DFT results

Task: estimate the HISS result for a magnesium-for-silicon substitution next to an oxygen vacancy in alpha-quartz silica in P3₂21, #154 (net spin 1 μB at charge +1 and 0 μB at charge 0) (remark: the carrier changes its orbital on the way; such barriers missed their lab check, and real ones can be far lower).
Answer: Eb (Marcus), hole capture, q = 0 0.04 eV

Q: What does HISS give for a vanadium-for-silicon substitution next to a silicon vacancy in 4H-silicon carbide in P6₃mc, #186 (on the hexagonal site of Si and the quasi-cubic site of Si, net spin 2 μB at charge -1 and 1 μB at charge -2) (remark: the spin is unsure; a lower electronic state was found; such barriers missed their lab check, and real ones can be far lower)?
A: The Marcus activation energy for electron capture by the defect in charge state -1 is 0.18 eV.